{"compound": "Ba", "space_group": "#63", "system": "r2SCAN cell and atomic positions, with b > c > a", "method": "HSE", "remark": "the structure isn't fully relaxed; the lattice has imaginary phonons at 295 K in one or more functionals", "G/A (ballistic) across (111) [×10¹⁵ S/m²]": 0.206}